DFT results

Si(100)-(2×1) with one OH and one H coadsorbed on each dimer in a non-alternating arrangement along the row, C atom (bonded to 3 H and C; one of 2 alike) of intact adsorbed AlMe2(OiPr), 0.85 nm⁻² coverage
functional: HSE06 ΔSCF on r2SCAN+rVV10 geometries
remark: its lab check passed, but had no case like this
E_B(C 1s) (adsorbate-free surface E_vac = 0, calibrated to one experimental line): 288.99 eV

bare, unpassivated NiSi(010) (space group No. 62, Pnma setting, b shortest), C atom (in C4F6, which has no bond to the surface; bonded to 2 F and 2 C; one of 2 alike) of reacted octafluorocyclobutane (split into C4F6 (with no bond to the surface) and 2 × F (on Si)), 0.89 nm⁻² coverage
functional: RPBE ΔSCF on r2SCAN+rVV10 geometries
remark: its lab check passed, but had no case like this; the thin slab distorts; the surface is metastable, as it has a lower form; other products may be lower; a charge-transfer final state, so the main line may lie higher
BE(C 1s) relative to the Fermi edge with single-line experimental calibration: 290.25 eV